Computed values

When the hexagonal Li₂CdSi (0001) surface (No. 194) is calculated with r2SCAN+rVV10, the work function Φ is 2.51 eV.
In experiments on FeSi2 (Cmce), the density is 4.94 g/cm³ (298 K, X-ray density). When FeSi2 (Cmce) is calculated with DFT-r2SCAN, the D_calc is 5.08 g/cm^3, the decomposition energy ΔEd (compound minus competing phases) is -100 meV atom⁻¹ and the cohesive energy is 4.95 eV/atom.
We ran a thermal average over PBEsol's bands (fitted to HSE06's) on orthorhombic LiAlSi₃C₄ (No. 31) (carriers: holes) and found that its hole conductivity effective mass (HSE06 bands) is 0.604 m_e.
We ran r2SCAN+rVV10 on the (1 1 2) surface of triclinic (C₂H₆)(CH₄)(HCl)₂(PCl₂F) (No. 1) and found that its surface energy σ is 0.09 J m⁻².
When Be4SeO7 (F-43m) (temperature: 300) is calculated with Boltzmann equation in the hybrid HSE06, the HSE06-BTE ⟨κl⟩ at 300 K is 61.73 W m-1 K-1, the lattice thermal conductivity along the least conductive direction at 300 K (BTE, HSE06) is 61.73 W m-1 K-1, the max/min LTC anisotropy at 300 K (DFT-HSE06 + BTE) is 1.00, the mean frequency-normalised phonon linewidth at 300 K from HSE06 Boltzmann transport is 0.45 % and the wave-like tunneling fraction of κL at 300 K from the Boltzmann transport equation with HSE06 is 1.52 %.
We ran a fit to the RPA's screening (on r2SCAN's bands) on rhombohedral GaAlS₂ (No. 160) and found that its inverse screening length is 1.23 Å⁻¹.
When tetragonal LiMg₂Ni₄AlO₈ (No. 139) is calculated with r2SCAN+U, the bulk modulus K is 188 GPa.
When orthorhombic LaAgTi₂O₆ (No. 65) (gap: own, wavelength: 589, thickness: 500) is calculated with DFT-r2SCAN, the calculated absorption onset relative to the band gap is 0.04 eV, the calculated Kane energy EP of the lowest direct interband transition is 0.34 eV, the refractive index at a wavelength of 589 nm is 2.50 and the birefringence at a wavelength of 589 nm is 0.024.
When cubic Na₃SbTe₃ (No. 198) is calculated with DD-r2SCANH with spin-orbit coupling, the energy by which the lowest direct gap exceeds the band gap with the DD-r2SCANH functional is 0.02 eV.
When tetragonal La₄Al₃ (No. 139) is calculated with DFT-r2SCAN, the hyperbolic bandwidth is 0.00 eV, the C* value in CIELAB colour space is 2, the CIELAB lightness is 83, the a* is 0.00, the CIE 1976 colour parameter b* is -2 and the lowest plasma energy Ep over electric-field directions is 1.30 eV.
When orthorhombic Ni₂Al₃Ge (No. 62) is calculated with DFT-r2SCAN, the V/N is 14.7 Å3/atom.
We ran DFT-HSE06 on tetragonal ZnTa₂O₆ (No. 136) (temperature: 300) and found that its highest principal lattice thermal conductivity at 300 K from the Peierls–Boltzmann equation with the HSE06 hybrid functional is 4.57 W m-1 K-1, its orientation-averaged phonon thermal conductivity at 300 K excluding phonon-isotope scattering (BTE with the HSE06 hybrid functional) is 4.33 W m-1 K-1, its fractional four-phonon scattering rate Γ4/Γ_tot of heat-carrying phonons at 300 K from the HSE06 Boltzmann transport equation (BTE) is 14.3 %, its HSE06 BTE mean free path Λ50 at 50% thermal conductivity accumulation at 300 K is 11.0 nm, its HSE06 lattice thermal conductivity in the a direction at 300 K from the phonon BTE is 4.57 W m-1 K-1 and its κph,b (300 K, HSE06 BTE) is 4.57 W m-1 K-1.
We ran G0W0@r2SCAN on orthorhombic CdGeAs₂ (No. 33) (start: r²SCAN, carriers: holes) and found that its single-shot GW effective mass of holes in the lightest direction is 0.12 m_e, its one-shot GW effective mass of holes in the heaviest direction is 0.86 m_e, its assured hole density-of-states effective mass (G0W0) is 0.31 m_e, its hole Fermi-surface complexity factor from one-shot GW is 1.2 and its assured hole complexity factor (G0W0) is 1.2.
We ran DFT-r2SCAN on Li2Ca6Sc4O11 (P-3m1) and found that its D_calc is 3.45 g/cm^3, its decomposition energy ΔEd (compound minus competing phases) is 119 meV atom⁻¹, its cohesive energy is 5.71 eV/atom and its N(EF) is 0.23 per eV per atom.
When trigonal Ta₄Al₂C₅ (No. 164) is calculated with DFT-PBEsol, the heat of formation is -0.45 eV/atom.
When rhombohedral Y₁₄N₉S₅ (No. 166) is calculated with DFT-r2SCAN, the heat of formation is -2.06 eV/atom.
When trigonal MgAl₃ (No. 156) is calculated with linear response in r2SCAN, the λep is 0.50.
When monoclinic La₂FeRhO₆ (No. 14) is calculated with DFT-r2SCAN, the D_calc is 7.20 g/cm^3, the decomposition energy ΔEd (compound minus competing phases) is -5 meV atom⁻¹ and the cohesive energy is 6.09 eV/atom.
When PbTaS3 (Pnma) is calculated with DFT-r2SCAN, the shear modulus of elasticity is 19 GPa and the modulus of elasticity is 47 GPa.
Experiment gives ZrSiO4 (zircon, I41/amd) a thermal conductivity of 5.1 W/(m K) (298 K). We ran Boltzmann equation in r2SCAN on orthorhombic ZrSiO₄ (No. 63) (temperature: 300) and found that its Tr(κL)/3 at 300 K from DFT (r2SCAN) and the Boltzmann transport equation is 6.51 W m-1 K-1, its r2SCAN phonon thermal conductivity κph in the direction of poorest heat conduction at 300 K is 3.84 W m-1 K-1, its r2SCAN anisotropy ratio (max/min) of the lattice thermal conductivity κL at 300 K is 2.1, its mean relative phonon linewidth at 300 K (r2SCAN) is 2.5 % and its relative coherence contribution to the lattice thermal conductivity at 300 K (BTE, r2SCAN) is 5.22 %.
When hexagonal WTeSe (No. 186) is calculated with r2SCAN+rVV10, without spin-orbit coupling, at 300 K, the electron DOS mass is 1.63 m_e and the hole DOS mass is 0.98 m_e.
We ran Boltzmann equation in r2SCAN+rVV10 on monoclinic Sb₂OSe₂ (No. 12) and found that its relative coherence contribution to the lattice thermal conductivity at 300 K (BTE, r2SCAN) is 9.75 %, its ratio of maximum to minimum directional lattice thermal conductivity at 300 K from the Boltzmann transport equation with the r2SCAN functional is 5.46, its κ_lat along the lowest-conductivity axis (T = 300 K, BTE, r²SCAN) is 0.84 W m-1 K-1, its ⟨Γ/ω⟩ (phonon BTE, r2SCAN, 300 K) is 5.21 % and its Tr(κL)/3 at 300 K from DFT (r2SCAN) and the Boltzmann transport equation is 2.15 W m-1 K-1.
When tetragonal Nb₈InSb (No. 83) is calculated with DFT-r2SCAN, the magnetic moment per atom is 0.00 μ_B/atom.
We ran G0W0@r2SCAN on cubic CdTe₃ (No. 229) and found that its G0W0 electron lifetime at 2 eV is 6.5 fs, its hot-electron inelastic mean free path at 2 eV calculated with G0W0 is 6.7 nm and its hot-electron inelastic mean free path at 5 eV calculated with G0W0 is 3.1 nm.
We ran AMSET without the carriers' screening of phonons (r2SCAN's bands fitted to HSE06's, without spin-orbit coupling) on FeSi-type OsSi (temperature: 600, bands: hse06, carriers: holes, doping: 19) and found that its p-type carrier mobility at 600 K computed with AMSET is 38 cm²/Vs, its hole mobility μh at 600 K along the second-highest-mobility axis (AMSET) is 38 cm²/Vs, its fraction of hole scattering due to polar phonons in the pure crystal at 600 K is 90 %, its polar optical phonon scattering rate of holes in the pure crystal at 600 K is 41.3 per ps, its AMSET-calculated mobility at 600 K for a hole concentration of 10¹⁹ cm⁻³ is 34 cm²/Vs and its hole conductivity σp from AMSET (10¹⁹ holes/cm³, 600 K) is 54 S/cm.
When monoclinic MgZnAl₂Sb₂Te₂ (No. 4) is calculated with DFT-r2SCAN, the V/N is 30.3 Å3/atom.
We ran DFT-r2SCAN on orthorhombic Tb₅O₄F₇ (No. 39) and found that its heat of formation is -4.29 eV/atom.
We ran HSE06+D3 on rhombohedral InAl₄BiSb₄ (No. 160) and found that its calculated Eg (direct) is 0.95 eV, its D_calc is 5.15 g/cm^3 and its decomposition energy ΔEd (compound minus competing phases) is 42 meV atom⁻¹.
We ran DFT-r2SCAN on the cubic Co₂FeSi (2 1 0) surface (No. 225) and found that its work function Φ is 4.45 eV.
In the lab, GeS (Pnma) shows a formation enthalpy of -69 kJ/mol (298 K). When rhombohedral GeS (No. 166) is calculated with r2SCAN+D4, the heat of formation is -0.26 eV/atom.
Experiment gives SiO2 (quartz, P3121) a thermal conductivity of 11.6 W/(m K) (single crystal, along c, 273 K). We ran DFT-r2SCAN on beta-cristobalite SiO2 (I-42d) (temperature: 300) and found that its c-axis phonon thermal conductivity κph at T = 300 K (Boltzmann transport equation, r²SCAN meta-GGA) is 10.71 W m-1 K-1.
When cubic Zr₃Ag (No. 225) is calculated with r2SCAN+rVV10, the magnetic moment per atom is 0.00 μ_B/atom.